Formula & Space group & Theory & Remark & Result \\
\hline
La2Ir3Ga & R-3m & PET-OMat-S (machine-learned potential) & without LO-TO splitting & highest Γ-point phonon frequency 230 cm-1 \\
orthorhombic Al$_{2}$AsSb & Pmn2$_{1}$ & DFT (PBEsol) & doubtful & ε$_{∞}$ (isotropic average) 11.19; Tr(κ$_{L}$)/3 at 300 K 23.32 W/(m·K); lattice thermal conductivity (κ$_{xx}$ + κ$_{yy}$ + κ$_{zz}$)/3 at 300 K with one isotope per element 23.61 W/(m·K); direction-averaged n(0) 3.345 \\